First-principles data

At the r2SCAN meta-GGA level, rhombohedral LaNiO3 shows a net magnetic moment μ of 0.20 μB per atom.
According to r2SCAN meta-GGA, the La-Pd-Ga compound La3Pd4Ga7 in No. 12 has a net magnetic moment μ of 0.00 μB per atom.
According to r2SCAN meta-GGA, AsO56Ti8V15 in No. 146 has a net magnetic moment μ of 0.00 μB per atom.
According to HSEsol, Ag8BiGa7Mg16Te32 in No. 121 has a net magnetic moment μ of 0.00 μB per atom.